We ran r²SCAN on Li1 Mg2 Y1 (P4/mmm) (3/3 SL) and found that its density is 2.466 g cm⁻³, its mean distance to the closest neighbouring atom is 3.123 Å, its lattice parameter along the a axis is 3.584 Å, its unit-cell edge length c is 22.72 Å, its average distance from Y to its 8 nearest neighbors is 3.312 Å and its average distance from Li to its 8 nearest neighbors is 3.027 Å. Experimentally, Mo (bcc, Im-3m) has a density of 10.28 g/cm³ (293 K). When Mo (P6/mmm) is calculated with r²SCAN, the density is 9.967 g cm⁻³, the mean distance to the closest neighbouring atom is 2.541 Å, the lattice parameter along the a axis is 4.668 Å, the unit-cell edge length c is 2.541 Å and the average distance from Mo to its 11 nearest neighbors is 2.848 Å. When Pb1 W3 (Pm-3n) is calculated with r²SCAN, the density is 18.17 g cm⁻³, the mean distance to the closest neighbouring atom is 2.664 Å, the lattice parameter along the a axis is 5.176 Å and the average distance from Pb to its 12 nearest neighbors is 2.893 Å. We ran HSE on Mg2SeS (Pmc21) (1 + 1 superlattice) and found that its density is 2.721 g cm⁻³, its mean distance to the closest neighbouring atom is 2.480 Å, its lattice parameter along the a axis is 4.123 Å, its unit cell dimension b is 7.140 Å, its unit-cell edge length c is 6.618 Å and its average distance from Se to its 4 nearest neighbors is 2.564 Å. We ran GGA-PBEsol on DyCuOTe (P4/nmm) and found that its density is 8.382 g cm⁻³, its mean distance to the closest neighbouring atom is 2.431 Å, its lattice parameter along the a axis is 3.960 Å, its unit-cell edge length c is 9.339 Å and its average distance from Te to its 4 nearest neighbors is 2.616 Å. We ran GGA-PBEsol on Mo2Fe3Co2Ni3 (Pc) (2 + 2 superlattice) and found that its density is 9.565 g cm⁻³, its mean distance to the closest neighbouring atom is 2.462 Å, its lattice parameter along the a axis is 5.644 Å, its unit cell dimension b is 7.105 Å, its unit-cell edge length c is 7.974 Å and its β angle of the conventional unit cell is 134.8 degrees. We ran rev-vdW-DF2 on S1 Se1 V1 (P-3m1) (2/2 SL) and found that its density is 4.916 g cm⁻³, its mean distance to the closest neighbouring atom is 2.387 Å, its lattice parameter along the a axis is 3.241 Å, its unit-cell edge length c is 12.03 Å, its average distance from Se to its 3 nearest neighbors is 2.488 Å and its average distance from S to its 3 nearest neighbors is 2.337 Å. We ran GGA-PBEsol on Cu1 Ge1 Li1 Se3 (P1) (1/1 SL) and found that its density is 4.759 g cm⁻³, its mean distance to the closest neighbouring atom is 2.387 Å, its lattice parameter along the a axis is 6.805 Å, its unit cell dimension b is 6.841 Å, its unit-cell edge length c is 6.891 Å and its average distance from Cu to its 4 nearest neighbors is 2.403 Å.